DFT results

BaZnSb2 [I4/mmm, tetragonal] / DFT (LDA) / density of states within about 0.2 eV of the Fermi energy: 0.159 states/eV per atom